First-principles data

[r2SCAN] HfSnGe2O8 (Cm), on the lattice of HfTiGe2O8: calculated smallest valence-to-conduction band gap at the same k-point = 3.591 eV